Relaxed structures from a DFT study of the perfect screw dislocation in AlAs (F-43m)

They can include metastable forms and reference structures, such as a clean host or a free molecule. Learned potentials proposed many of the starting structures, and made any amorphous part.

A clean dipole's atoms and cell (144 Al and 144 As atoms), relaxed in r2SCAN:
288
Lattice="21.4552 -19.6897 2.0079 20.5262 19.6897 -2.0083 0 0 8.0323" pbc="T T T"
As 12.369 9.372 -0.903
Al 14.725 10.052 -0.687
Al 28.684 10.368 -0.689
As 24.033 6.194 -0.561
Al 19.354 6.924 -0.568
Al 26.346 7.063 -0.638
As 26.353 9.529 -0.568
As 14.767 12.466 -0.598
As 19.346 9.388 -0.523
Al 21.659 10.249 -0.477
Al 17.017 13.436 -0.368
As 21.621 12.71 -0.316
Al 23.924 13.592 -0.312
As 17.022 15.893 -0.061
As 23.748 16.033 0.046
Al 19.251 16.798 0.039
As 1.947 -0.393 0.346
Al 39.259 0.359 0.449
Al 4.256 0.459 0.408
As 4.216 2.922 0.537
As 10.901 -3.69 0.623
As 36.948 -0.509 0.591
As 8.843 -0.281 0.633
Al 6.513 3.804 0.673
Al 29.663 -2.528 0.799
Al 11.168 0.442 0.846
Al 34.537 3.635 0.801
Al 8.845 7.029 0.82
Al 10.546 -6.128 0.939
As 11.201 2.9 0.902
As 34.54 6.096 0.857
Al 31.473 -6.15 1.053
Al 32.182 0.482 1.142
As 32.199 2.93 1.096
As 13.545 6.087 1.148
Al 11.178 10.203 1.064
Al 13.538 3.623 1.2
Al 29.836 7.025 1.193
As 27.505 6.245 1.349
Al 15.873 6.875 1.339
As 29.831 9.487 1.272
As 31.672 -3.709 1.37
As 15.917 -0.554 1.445
As 29.848 -0.173 1.386
As 18.223 2.794 1.427
Al 27.511 3.79 1.35
As 20.537 6.125 1.443
As 15.872 9.33 1.371
As 8.192 -6.841 1.496
As 25.209 2.919 1.466
Al 20.541 3.662 1.486
Al 22.853 6.989 1.452
As 22.848 9.453 1.511
Al 18.181 10.181 1.495
Al 25.161 10.33 1.465
Al 18.244 0.331 1.571
Al 25.25 0.456 1.57
As 18.152 12.639 1.649
As 25.141 12.79 1.637
As 22.942 -0.394 1.654
Al 20.448 13.511 1.725
As 27.709 -3.601 1.876
Al 23.062 -2.845 1.926
As 20.791 -3.731 1.974
As 20.326 15.958 2.044
Al 22.597 16.845 2.092
Al 16.153 -2.94 2.168
Al 5.514 -2.791 2.201
Al 20.914 -6.178 2.292
As 18.617 -7.05 2.369
As 25.606 -6.9 2.378
Al 27.92 -6.014 2.417
As 40.463 -0.456 2.405
As 5.403 -0.34 2.423
Al 0.784 0.421 2.385
Al 21.014 -16.018 2.531
As 23.314 -10.235 2.506
Al 18.647 -9.508 2.522
Al 25.627 -9.361 2.55
As 18.699 -16.875 2.595
As 21.005 -13.557 2.574
Al 23.321 -12.697 2.566
As 16.338 -10.357 2.645
Al 7.687 0.529 2.606
Al 38.026 3.61 2.619
As 27.967 -13.435 2.675
Al 16.342 -12.812 2.676
As 30.296 -10.2 2.747
Al 13.981 -6.342 2.735
Al 11.875 -2.842 2.731
Al 35.678 0.297 2.683
As 7.687 2.983 2.685
As 35.697 2.774 2.766
As 11.639 -7.036 2.934
As 35.031 -3.913 2.856
As 12.322 -0.412 2.902
Al 10.024 3.734 2.88
As 10.027 6.197 2.861
Al 33.354 6.911 2.906
Al 11.643 -9.488 2.954
As 32.63 -7.035 3.092
As 33.313 -0.41 3.122
Al 31.013 3.728 3.146
Al 12.37 6.928 3.119
As 12.36 9.392 3.109
As 14.04 -3.914 3.168
As 31.012 6.187 3.165
Al 34.972 -6.342 3.291
Al 32.867 -2.841 3.294
Al 14.687 0.293 3.343
As 14.707 2.768 3.26
As 28.675 2.98 3.34
Al 14.672 10.208 3.328
Al 28.666 10.357 3.326
Al 28.677 0.527 3.42
Al 17.041 3.588 3.408
As 17.052 6.047 3.351
Al 19.363 6.914 3.448
Al 26.338 7.068 3.373
As 26.338 9.528 3.446
As 14.637 12.703 3.417
As 21.727 2.878 3.508
Al 24.042 3.728 3.477
As 24.029 6.193 3.453
As 19.36 9.375 3.494
Al 21.669 10.24 3.538
Al 6.929 -6.015 3.607
As 19.47 -0.453 3.62
As 26.393 -0.342 3.603
Al 21.773 0.422 3.64
Al 16.96 13.474 3.648
As 21.637 12.697 3.696
Al 23.935 13.58 3.697
Al 26.504 -2.792 3.824
Al 37.144 -2.94 3.856
As 16.771 15.926 3.915
As 24.213 -3.658 3.971
Al 19.715 -2.89 3.978
Al 19.095 16.791 4.04
As 17.486 -3.797 4.078
As 6.718 -3.601 4.149
As 23.753 16.016 4.06
As 22.086 -6.98 4.334
Al 24.389 -6.099 4.329
Al 17.481 -6.254 4.385
As 1.951 -0.394 4.372
Al 39.234 0.329 4.449
As 22.194 -16.813 4.524
As 19.811 -10.301 4.541
Al 22.124 -9.44 4.494
As 29.183 -6.839 4.53
Al 4.259 0.457 4.456
Al 24.508 -15.961 4.556
As 24.499 -13.496 4.579
Al 19.82 -12.765 4.586
As 26.817 -10.155 4.587
As 15.231 -7.226 4.615
As 36.908 -0.555 4.579
As 8.858 -0.172 4.639
As 4.219 2.921 4.559
As 17.5 -13.61 4.683
Al 26.808 -12.617 4.659
Al 15.189 -9.64 4.704
Al 29.149 -9.319 4.707
As 10.681 -3.708 4.656
Al 6.52 3.793 4.675
As 6.516 6.249 4.676
Al 34.53 3.625 4.828
Al 8.848 7.031 4.833
As 12.832 -10.324 4.921
Al 11.192 0.482 4.883
As 11.209 2.93 4.928
As 34.536 6.09 4.882
Al 10.482 -6.148 4.972
Al 31.537 -6.127 5.086
As 32.193 2.9 5.124
Al 11.187 10.21 5.092
Al 8.672 -2.527 5.226
Al 32.16 0.442 5.18
Al 13.547 3.636 5.221
As 13.55 6.098 5.163
Al 29.839 7.035 5.205
Al 15.878 6.884 5.322
As 15.877 9.34 5.319
As 29.838 9.499 5.28
As 31.892 -3.689 5.401
As 15.957 -0.51 5.435
As 29.834 -0.281 5.392
As 18.233 2.813 5.447
Al 27.505 3.807 5.352
As 27.505 6.259 5.357
As 8.147 -6.857 5.519
As 25.207 2.924 5.487
Al 20.549 3.669 5.505
As 20.538 6.128 5.466
Al 22.852 6.985 5.472
As 22.84 9.444 5.535
Al 18.183 10.191 5.494
Al 25.151 10.31 5.49
Al 18.268 0.358 5.58
Al 25.247 0.46 5.617
As 18.158 12.652 5.627
As 14.098 -3.937 5.707
As 22.939 -0.392 5.678
As 25.113 12.762 5.665
Al 20.457 13.519 5.724
As 27.618 -3.685 5.842
Al 16.28 -2.91 5.981
Al 23.063 -2.842 5.966
As 20.318 15.969 5.997
As 20.783 -3.721 6.051
Al 22.598 16.848 6.083
Al 5.51 -2.849 6.198
Al 29.765 -2.594 6.244
Al 20.922 -6.172 6.325
As 18.623 -7.039 6.422
As 25.577 -6.927 6.385
Al 27.887 -6.07 6.424
As 40.432 -0.457 6.42
As 5.445 -0.37 6.441
Al 0.764 0.41 6.397
Al 21.005 -16.031 6.544
As 23.303 -10.248 6.514
Al 14 -6.31 6.528
As 18.687 -16.898 6.598
As 20.998 -13.569 6.584
Al 23.313 -12.708 6.577
Al 18.646 -9.5 6.555
Al 25.614 -9.379 6.562
Al 12.007 -2.899 6.567
Al 7.714 0.593 6.645
Al 38.033 3.583 6.632
Al 16.339 -12.808 6.729
As 16.339 -10.351 6.731
Al 35.691 0.267 6.703
As 7.677 3.029 6.715
As 30.303 -10.194 6.768
As 35.703 2.75 6.781
As 11.671 -7.023 6.915
As 12.345 -0.452 6.909
Al 10.021 3.746 6.902
As 10.023 6.201 6.879
Al 33.362 6.936 6.921
Al 11.652 -9.478 6.956
As 32.661 -7.023 7.142
As 33.335 -0.454 7.149
Al 12.365 6.919 7.137
Al 31.015 3.753 7.154
As 31.02 6.211 7.177
As 14.712 2.756 7.276
As 28.671 3.032 7.342
Al 14.701 0.271 7.354
Al 28.707 0.595 7.412
Al 17.036 3.604 7.424
As 17.035 6.076 7.368
Al 34.991 -6.31 7.529
Al 32.996 -2.9 7.491
As 21.724 2.869 7.526
Al 24.039 3.73 7.495
Al 6.896 -6.07 7.635
As 19.444 -0.46 7.637
As 26.437 -0.369 7.616
Al 21.757 0.409 7.661
Al 8.774 -2.594 7.813
Al 26.502 -2.848 7.859
As 24.217 -3.673 7.99
Al 19.561 -2.901 8.009
As 17.236 -3.764 8.134
Al 37.271 -2.91 8.077
As 6.627 -3.685 8.216
As 22.101 -6.993 8.353
Al 17.426 -6.215 8.401
Al 24.399 -6.109 8.353
As 35.088 -3.936 8.351
As 22.185 -16.82 8.54
Al 22.134 -9.45 8.511
As 29.137 -6.859 8.539
Al 24.501 -15.96 8.571
As 24.491 -13.497 8.595
Al 19.827 -12.776 8.6
As 19.824 -10.315 8.555
As 26.803 -10.168 8.601
As 15.102 -6.985 8.633
As 17.516 -13.646 8.696
Al 26.805 -12.631 8.673
Al 15.138 -9.479 8.722
Al 29.131 -9.336 8.723
As 12.826 -10.292 8.94

A clean dipole's atoms and cell (144 Al and 144 As atoms), relaxed in r2SCAN:
288
Lattice="21.3944 -19.7072 2.008 20.6771 19.7072 -2.0077 0 0 8.0323" pbc="T T T"
As 27.879 9.476 -0.799
Al 13.89 6.878 -0.619
As 13.897 9.335 -0.632
Al 23.195 10.313 -0.568
As 18.574 6.15 -0.505
Al 20.891 6.998 -0.514
As 20.876 9.461 -0.504
Al 16.208 10.193 -0.52
Al 25.481 13.651 -0.508
As 16.195 12.653 -0.431
As 23.17 12.778 -0.449
Al 18.501 13.514 -0.375
As 18.44 15.969 -0.167
Al 20.72 16.844 -0.117
As 38.586 -0.453 0.117
As 20.657 19.3 0.114
As 3.438 -0.352 0.186
Al 40.873 0.419 0.156
Al 30.052 0.567 0.161
Al 27.873 -2.704 0.348
Al 5.741 0.483 0.355
Al 36.113 3.609 0.449
As 5.697 2.938 0.536
As 33.791 2.738 0.596
Al 8.025 3.709 0.724
As 9.618 -7.191 0.775
As 8.03 6.177 0.803
Al 31.416 6.918 0.822
As 31.424 9.373 0.843
Al 30.57 -9.456 1.131
As 10.383 9.359 1.129
As 30.542 -6.962 1.216
Al 29.07 3.818 1.21
As 29.057 6.255 1.158
Al 10.373 6.901 1.151
As 12.769 2.783 1.346
Al 12.709 10.168 1.336
Al 26.712 10.328 1.258
Al 32.877 -6.199 1.419
As 26.737 2.997 1.424
As 15.072 6.092 1.42
Al 24.386 7.037 1.392
As 24.382 9.503 1.41
As 26.73 12.806 1.379
Al 15.085 3.631 1.511
As 22.067 6.191 1.49
Al 17.39 6.938 1.494
As 17.376 9.399 1.497
Al 19.691 10.249 1.517
As 32.754 -3.709 1.614
As 10.742 -0.589 1.563
Al 26.675 0.549 1.609
As 19.774 2.874 1.616
Al 22.086 3.729 1.573
As 19.662 12.707 1.622
Al 15.016 13.48 1.568
Al 21.97 13.569 1.602
As 8.519 -3.877 1.731
Al 35.118 -2.935 1.799
As 24.415 -0.379 1.782
Al 12.981 0.355 1.832
Al 19.849 0.418 1.847
As 17.556 -0.446 1.918
As 21.825 16.014 1.887
As 4.705 -3.613 1.971
Al 24.464 -2.852 2.02
As 35.011 -0.48 2.013
As 22.183 -3.695 2.092
Al 17.636 -2.903 2.132
Al 37.352 0.37 2.111
As 15.342 -3.764 2.242
Al 10.78 -2.999 2.165
Al 2.265 0.458 2.205
As 20.131 -16.831 2.368
Al 22.443 -15.978 2.409
As 20.019 -7.003 2.356
Al 15.377 -6.225 2.409
Al 22.328 -6.141 2.376
As 6.869 -0.237 2.409
As 37.3 2.82 2.427
As 22.423 -13.514 2.489
Al 17.743 -12.777 2.483
As 17.732 -10.314 2.482
Al 20.048 -9.462 2.462
Al 4.531 3.764 2.535
As 15.423 -13.632 2.555
Al 24.738 -12.66 2.587
As 24.739 -10.196 2.569
Al 13.071 -9.532 2.643
As 13.069 -7.073 2.596
As 27.088 -6.892 2.599
Al 27.067 -9.367 2.723
Al 8.369 -6.223 2.694
Al 32.603 3.603 2.707
As 9.214 2.997 2.798
As 32.613 6.065 2.762
Al 6.807 -2.628 2.914
Al 30.129 0.562 2.885
Al 30.211 10.252 2.851
Al 27.841 -2.63 3.072
Al 9.094 0.567 3.1
As 30.25 2.99 3.189
As 11.563 6.097 3.225
Al 27.883 7.034 3.213
As 27.881 9.501 3.231
Al 29.405 -6.22 3.291
Al 11.564 3.625 3.279
As 34.102 -7.079 3.39
As 25.555 6.232 3.389
Al 13.888 6.913 3.397
As 13.874 9.38 3.383
Al 23.191 10.299 3.444
Al 25.57 3.772 3.451
As 18.566 6.132 3.511
Al 20.884 6.985 3.501
As 20.874 9.447 3.51
Al 16.195 10.212 3.497
Al 25.493 13.614 3.485
As 27.904 -0.239 3.577
As 16.267 2.814 3.56
As 23.26 2.92 3.586
Al 18.586 3.671 3.602
As 16.169 12.675 3.587
As 23.175 12.758 3.56
Al 18.482 13.528 3.646
As 36.376 -3.766 3.743
Al 31.817 -2.999 3.82
Al 23.302 0.461 3.78
Al 38.671 -2.904 3.853
As 21.017 -0.404 3.864
Al 16.317 0.365 3.876
As 18.399 15.985 3.864
Al 20.7 16.849 3.93
As 25.739 -3.614 4.016
Al 3.428 -2.849 3.965
As 13.977 -0.485 3.973
As 18.799 -3.735 4.145
Al 21.08 -2.861 4.095
As 38.591 -0.447 4.066
Al 40.884 0.416 4.138
As 20.623 19.308 4.143
Al 14.083 -2.938 4.188
As 3.379 -0.377 4.204
Al 34.017 0.355 4.159
As 29.555 -3.876 4.256
As 23.616 -16.792 4.408
Al 18.944 -16.032 4.392
As 16.555 -7.051 4.409
As 23.527 -6.931 4.429
Al 18.861 -6.191 4.353
As 11.717 -3.71 4.372
As 31.779 -0.589 4.422
Al 5.639 0.55 4.378
As 18.923 -13.569 4.484
Al 21.243 -12.716 4.493
As 21.232 -10.251 4.483
Al 16.569 -9.51 4.498
Al 23.55 -9.396 4.548
Al 25.838 -6.056 4.488
Al 36.121 3.634 4.482
As 25.906 -13.488 4.604
Al 14.258 -12.822 4.595
As 14.259 -10.367 4.609
Al 11.841 -6.2 4.568
As 33.806 2.783 4.649
As 5.701 2.997 4.563
Al 28.233 -12.694 4.78
As 28.24 -10.238 4.766
As 9.505 -6.962 4.771
Al 8.034 3.818 4.78
As 8.021 6.255 4.833
Al 31.406 6.899 4.803
As 31.411 9.359 4.796
Al 30.606 -9.606 5.137
As 30.653 -7.191 5.209
As 29.065 6.178 5.178
Al 10.377 6.917 5.197
As 10.381 9.374 5.205
Al 29.061 3.709 5.26
Al 26.689 10.324 5.283
Al 32.973 -6.373 5.433
As 12.756 2.737 5.382
As 26.733 2.939 5.449
As 15.066 6.079 5.427
Al 24.374 7.038 5.409
As 24.367 9.497 5.43
Al 12.71 10.162 5.397
As 26.691 12.784 5.425
Al 15.077 3.612 5.532
As 22.06 6.187 5.507
Al 17.386 6.934 5.506
As 17.378 9.399 5.502
Al 19.696 10.253 5.527
As 33.112 -3.954 5.628
Al 6.837 -2.706 5.638
Al 26.777 0.484 5.63
As 19.771 2.874 5.628
Al 22.083 3.726 5.586
As 19.675 12.716 5.625
Al 15.007 13.47 5.615
Al 21.987 13.581 5.609
Al 35.318 -2.965 5.812
As 24.473 -0.351 5.8
Al 19.837 0.417 5.831
Al 9.015 0.563 5.824
As 4.609 -3.67 5.943
As 17.549 -0.454 5.871
As 21.908 16.034 5.897
Al 24.57 -2.8 6.007
As 35.275 -0.507 6.049
As 22.267 -3.671 6.113
Al 17.61 -2.911 6.105
Al 12.902 0.325 6.051
Al 37.514 0.385 6.132
As 15.32 -3.783 6.165
Al 2.249 0.454 6.229
As 6.807 -0.339 6.337
As 20.131 -16.836 6.377
Al 22.443 -15.983 6.42
As 20.035 -6.989 6.385
Al 15.364 -6.24 6.396
Al 22.345 -6.123 6.401
As 37.333 2.827 6.439
As 22.421 -13.521 6.502
Al 17.75 -12.765 6.505
As 17.74 -10.302 6.508
Al 20.057 -9.451 6.484
As 13.055 -7.096 6.518
As 15.432 -13.611 6.587
Al 24.739 -12.679 6.6
As 24.727 -10.218 6.579
Al 13.065 -9.553 6.613
As 27.051 -6.931 6.584
Al 10.736 -3.068 6.578
Al 4.525 3.776 6.558
Al 27.052 -9.396 6.724
Al 32.564 3.622 6.745
As 29.506 -3.878 6.843
As 9.2 2.876 6.774
As 32.584 6.092 6.782
Al 8.371 -6.306 6.917
Al 30.248 10.1 6.871
As 10.76 -0.637 7.008
As 31.794 -0.637 7.008
Al 29.406 -6.309 7.101
As 8.471 -3.876 7.176
As 30.236 2.884 7.246
As 11.562 6.06 7.236
Al 27.871 7.023 7.204
Al 11.532 3.6 7.276
Al 31.771 -3.068 7.44
As 25.546 6.222 7.393
As 34.093 -7.09 7.5
Al 25.558 3.767 7.461
As 16.295 2.833 7.579
As 23.249 2.911 7.6
Al 18.603 3.691 7.618
As 27.844 -0.337 7.68
Al 23.283 0.451 7.789
As 36.357 -3.781 7.855
Al 38.647 -2.909 7.914
As 20.981 -0.402 7.868
Al 16.477 0.39 7.886
Al 3.535 -2.802 8.01
As 14.238 -0.502 7.969
Al 33.936 0.325 7.963
As 18.757 -3.724 8.146
As 25.646 -3.669 8.074
Al 21.057 -2.86 8.081
Al 14.282 -2.962 8.206
As 23.611 -16.791 8.427
Al 18.962 -16.02 8.408
As 16.526 -7.035 8.424
As 23.534 -6.948 8.448
Al 18.839 -6.182 8.364
As 12.077 -3.954 8.39
As 18.934 -13.563 8.499
Al 21.25 -12.715 8.508
As 21.236 -10.256 8.5
Al 16.551 -9.499 8.514
Al 25.853 -6.094 8.522
As 25.912 -13.473 8.634
Al 14.237 -12.802 8.615
As 14.228 -10.333 8.629
Al 23.553 -9.406 8.564
Al 11.937 -6.372 8.585
Al 28.238 -12.663 8.823
As 28.237 -10.2 8.79

A clean dipole's atoms and cell (144 Al and 144 As atoms), relaxed in r2SCAN:
288
Lattice="21.4357 -19.6908 2.0081 20.5204 19.6908 -2.0084 0 0 8.0323" pbc="T T T"
As 12.361 9.365 -0.921
Al 14.717 10.054 -0.71
Al 28.67 10.368 -0.701
As 24.018 6.188 -0.561
Al 19.342 6.921 -0.572
Al 26.327 7.067 -0.641
As 26.338 9.531 -0.578
As 14.762 12.468 -0.645
As 19.333 9.385 -0.54
Al 21.646 10.244 -0.493
Al 17.013 13.435 -0.4
As 21.608 12.703 -0.346
Al 23.911 13.579 -0.347
As 17.02 15.894 -0.111
As 23.72 16.02 -0.028
Al 19.253 16.794 0.001
As 1.942 -0.399 0.32
Al 39.236 0.352 0.423
Al 4.248 0.459 0.4
As 4.209 2.92 0.522
As 36.926 -0.517 0.565
As 8.872 -0.213 0.577
Al 6.509 3.793 0.639
As 11.036 -3.718 0.708
As 6.507 6.245 0.653
Al 34.505 3.623 0.792
Al 8.838 7.024 0.819
Al 11.19 0.466 0.871
As 11.207 2.918 0.914
As 34.513 6.087 0.856
Al 10.562 -6.139 0.973
Al 31.437 -6.138 1.034
Al 11.174 10.197 1.045
Al 8.856 -2.597 1.127
As 32.164 2.91 1.092
As 13.541 6.096 1.146
As 31.536 -3.675 1.215
Al 32.127 0.458 1.151
Al 13.54 3.634 1.208
Al 29.818 7.023 1.183
Al 27.492 3.792 1.348
As 27.487 6.245 1.342
Al 15.867 6.881 1.333
As 29.813 9.485 1.261
As 29.799 -0.267 1.426
As 18.208 2.789 1.436
As 20.519 6.119 1.441
As 15.865 9.336 1.351
As 8.19 -6.838 1.475
As 15.902 -0.559 1.469
As 25.194 2.915 1.485
Al 20.524 3.656 1.497
Al 22.834 6.979 1.45
As 22.825 9.439 1.498
Al 18.174 10.183 1.478
Al 25.135 10.306 1.455
Al 18.229 0.326 1.592
Al 25.239 0.453 1.631
As 18.148 12.642 1.619
As 25.104 12.758 1.612
As 22.933 -0.4 1.685
Al 20.447 13.512 1.698
As 27.532 -3.684 1.933
As 20.801 -3.73 2.008
Al 23.084 -2.85 1.958
As 20.343 15.961 2.006
Al 5.495 -2.842 2.063
Al 22.626 16.841 2.054
Al 16.144 -2.94 2.215
Al 20.904 -6.18 2.315
Al 29.647 -2.573 2.296
As 18.605 -7.05 2.394
As 25.562 -6.932 2.402
As 40.435 -0.463 2.38
As 5.439 -0.369 2.377
Al 0.778 0.415 2.357
Al 20.993 -16.026 2.517
As 23.284 -10.25 2.514
Al 18.63 -9.51 2.535
Al 27.874 -6.072 2.451
As 18.679 -16.883 2.582
As 20.981 -13.566 2.572
Al 23.295 -12.709 2.561
Al 25.594 -9.384 2.56
Al 7.712 0.593 2.568
Al 38.001 3.606 2.606
Al 16.321 -12.816 2.679
As 16.32 -10.359 2.661
Al 35.65 0.291 2.654
As 7.675 3.028 2.67
As 30.27 -10.205 2.751
Al 13.973 -6.345 2.776
As 35.028 -3.925 2.774
As 35.673 2.769 2.752
Al 11.881 -2.898 2.875
As 12.315 -0.444 2.924
Al 10.019 3.746 2.883
As 10.022 6.205 2.864
Al 33.337 6.914 2.906
Al 11.632 -9.493 2.968
As 11.634 -7.043 2.969
As 32.612 -7.044 3.052
Al 32.859 -2.896 3.146
As 33.293 -0.443 3.097
Al 30.994 3.741 3.138
Al 12.364 6.933 3.116
As 12.351 9.396 3.097
Al 34.951 -6.345 3.245
As 14.05 -3.925 3.247
As 30.995 6.196 3.158
As 14.697 2.763 3.269
As 17.04 6.046 3.347
Al 14.663 10.211 3.306
Al 28.647 10.349 3.314
Al 14.671 0.287 3.367
As 28.651 3.025 3.35
Al 17.029 3.586 3.416
Al 19.351 6.914 3.446
Al 26.324 7.054 3.375
As 26.322 9.515 3.437
As 14.628 12.704 3.377
Al 28.688 0.591 3.453
As 21.713 2.872 3.519
Al 24.025 3.73 3.489
As 24.012 6.191 3.454
As 19.351 9.376 3.479
Al 21.66 10.241 3.525
Al 6.896 -6.072 3.57
As 19.454 -0.46 3.64
As 26.416 -0.37 3.643
Al 16.952 13.474 3.615
Al 8.669 -2.574 3.725
Al 21.754 0.416 3.664
As 21.636 12.7 3.673
Al 23.937 13.583 3.677
Al 37.122 -2.94 3.806
As 16.765 15.926 3.867
As 24.177 -3.671 4.041
Al 19.71 -2.894 4.012
Al 26.472 -2.843 3.957
As 23.797 16.026 4.032
Al 19.088 16.789 3.993
As 17.477 -3.796 4.124
As 6.553 -3.684 4.088
As 1.956 -0.4 4.336
As 22.066 -6.989 4.358
Al 17.471 -6.255 4.413
Al 24.368 -6.112 4.36
Al 39.207 0.327 4.425
Al 4.261 0.453 4.39
As 22.174 -16.819 4.51
Al 24.486 -15.959 4.541
Al 22.103 -9.448 4.506
As 29.168 -6.839 4.547
As 4.217 2.916 4.536
As 24.477 -13.497 4.576
Al 19.799 -12.77 4.585
As 19.79 -10.306 4.553
As 26.798 -10.165 4.592
As 36.881 -0.559 4.551
As 8.821 -0.267 4.594
As 17.48 -13.615 4.683
Al 26.789 -12.63 4.655
Al 15.176 -9.636 4.723
Al 29.128 -9.324 4.714
As 15.221 -7.222 4.657
Al 6.515 3.793 4.673
As 6.512 6.246 4.679
As 10.558 -3.675 4.806
Al 34.518 3.634 4.816
Al 8.843 7.028 4.837
As 12.821 -10.324 4.933
Al 29.834 -2.597 4.894
Al 11.149 0.458 4.869
As 11.187 2.909 4.928
As 34.519 6.095 4.881
Al 10.459 -6.138 4.988
Al 31.54 -6.139 5.048
As 32.185 2.918 5.107
Al 11.178 10.213 5.08
Al 32.168 0.466 5.151
Al 13.528 3.623 5.225
As 13.535 6.087 5.159
Al 29.819 7.029 5.202
As 32.014 -3.718 5.312
Al 15.864 6.878 5.316
As 15.864 9.335 5.298
As 29.818 9.493 5.272
As 29.85 -0.213 5.444
Al 27.488 3.794 5.382
As 27.488 6.247 5.367
As 8.13 -6.87 5.493
As 15.948 -0.516 5.457
As 18.223 2.809 5.456
As 25.188 2.92 5.499
Al 20.538 3.667 5.514
As 20.528 6.128 5.464
Al 22.842 6.988 5.471
As 22.838 9.451 5.523
Al 18.17 10.187 5.476
Al 25.15 10.325 5.477
Al 18.259 0.352 5.602
Al 25.226 0.459 5.621
As 18.148 12.648 5.595
As 25.134 12.785 5.642
As 22.921 -0.399 5.701
Al 20.447 13.513 5.693
As 14.052 -3.928 5.769
As 20.303 15.964 5.949
As 27.798 -3.597 5.957
Al 16.253 -2.916 6.027
Al 23.035 -2.846 6.023
Al 22.577 16.844 6.022
As 20.761 -3.727 6.095
Al 5.563 -2.792 6.165
As 25.591 -6.907 6.402
Al 20.905 -6.178 6.351
Al 27.906 -6.026 6.448
As 40.411 -0.462 6.39
As 5.403 -0.346 6.408
Al 0.77 0.406 6.366
Al 20.984 -16.033 6.529
As 23.293 -10.242 6.523
As 18.607 -7.042 6.45
As 18.667 -16.901 6.585
As 20.98 -13.57 6.581
Al 23.296 -12.705 6.575
Al 18.629 -9.502 6.569
Al 25.606 -9.367 6.566
Al 13.98 -6.306 6.57
Al 11.965 -2.838 6.632
Al 7.686 0.518 6.587
Al 38.011 3.584 6.622
Al 16.325 -12.807 6.731
As 16.324 -10.352 6.748
Al 35.674 0.271 6.682
As 7.681 2.971 6.691
As 30.276 -10.199 6.773
As 35.683 2.753 6.769
As 11.649 -7.021 6.93
As 12.335 -0.414 6.918
Al 10.012 3.73 6.905
As 10.013 6.188 6.881
Al 33.338 6.932 6.921
Al 11.636 -9.479 6.965
As 32.627 -7.021 7.123
As 33.313 -0.416 7.135
Al 30.993 3.736 7.148
Al 12.355 6.912 7.131
As 30.997 6.196 7.172
As 14.704 2.758 7.283
Al 32.943 -2.839 7.421
Al 14.697 0.275 7.37
As 28.661 2.974 7.363
Al 17.027 3.604 7.43
As 17.024 6.075 7.363
Al 34.958 -6.305 7.483
Al 28.665 0.52 7.466
As 21.708 2.865 7.539
Al 24.023 3.722 7.51
Al 6.929 -6.026 7.605
As 26.382 -0.345 7.645
As 19.435 -0.465 7.663
Al 21.749 0.406 7.687
Al 26.541 -2.791 7.888
As 24.255 -3.665 8.013
Al 37.231 -2.916 8.027
As 6.82 -3.597 8.096
Al 19.547 -2.905 8.052
As 17.222 -3.766 8.178
As 35.03 -3.928 8.284
As 22.094 -6.99 8.372
Al 17.409 -6.218 8.43
Al 24.395 -6.108 8.368
As 22.163 -16.826 8.522
Al 22.118 -9.449 8.52
Al 24.478 -15.971 8.551
As 24.468 -13.506 8.589
Al 19.81 -12.777 8.6
As 19.809 -10.315 8.566
As 26.777 -10.171 8.607
As 29.108 -6.869 8.56
As 17.5 -13.647 8.698
Al 26.777 -12.631 8.669
Al 15.12 -9.481 8.74
Al 29.104 -9.342 8.73
As 15.085 -6.987 8.668
As 12.807 -10.296 8.949
